Ag replacing Ti at the (011) twin boundary in C54-phase TiSi2, 1.13 nm² of boundary area per solute atom, cell axes in order of increasing length a, b, c
functional: RPBE
remark: not checked against measurements
E_seg,min (from a substitutional site in bulk TiSi2, negative if bound): -0.49 eV